DFT results

tetragonal MgF₂, point defect Ptᵢ by DFT (r2SCAN) => Bader charge of the Pt atom (defect charge +4) 2.03 e, Bader charge of the Pt atom (defect charge +3) 1.64 e, Bader charge of the Pt atom (defect charge +2) 1.10 e, Bader charge of the Pt atom (defect charge +1) 0.54 e, Bader charge of the Pt atom (defect charge 0) -0.20 e, Bader charge of the Pt atom (defect charge -2) -1.49 e
α-quartz GeO₂, point defect Ptᵢ by DFT (r2SCAN) => Bader charge of the Pt atom (defect charge +3) 1.35 e, Bader charge of the Pt atom (defect charge +2) 0.91 e, Bader charge of the Pt atom (defect charge +1) 0.54 e, Bader charge of the Pt atom (defect charge 0) 0.07 e
zinc-blende GaP (F-43m), Pt on Ga's site by DFT (r2SCAN) (remark: this charge state isn't settled) => Bader charge of the Pt atom (defect charge -1) -0.33 e
Pb₂ZrTiO₆ (R3m), point defect Ptᵢ by DFT (r2SCAN) => Bader charge of the Pt atom (defect charge +5) 1.00 e, Bader charge of the Pt atom (defect charge +4) 0.91 e, Bader charge of the Pt atom (defect charge +3) 0.85 e, Bader charge of the Pt atom (defect charge +2) 0.72 e